A Tc dopant on an Al site in α-Al2O3 [R-3c] (charge 0, spin 1, about C1 symmetry, nucleus: Al with 6 O at 1.85 to 1.98 Å, 3.51 Å from the atom with the most spin) was studied in DD-PBE0 on HSE06 geometries, where its ²⁷Al quadrupolar coupling constant equals 1.89 MHz and its Voronoi spin population of the atom equals 0.003 electrons.
The Zr–vacancy complex (Zr_Al–V_N) in AlN (charge -1, spin 1/2, about Cs symmetry, nucleus: Al with 4 N at 1.87 to 1.90 Å, 3.32 Å from the atom with the most spin, mean of 2 alike) was studied in HSE06 hybrid DFT, where its ²⁷Al quadrupolar coupling constant equals 1.95 MHz, its nuclear quadrupole coupling asymmetry η equals 0.73, its Voronoi spin population of the atom equals 0.002 electrons, its s-projected spin magnetization within the atom's PAW sphere equals 0.001 electrons and its integrated p spin density inside the atomic PAW sphere equals 0.001 electrons.